Simulation summary

CaGa₂SnO₆ (space group No. 148) by GGA-PBEsol → direction-averaged optical dielectric constant 3.623, mean long-wavelength refractive index 1.903, extraordinary minus ordinary refractive index -0.214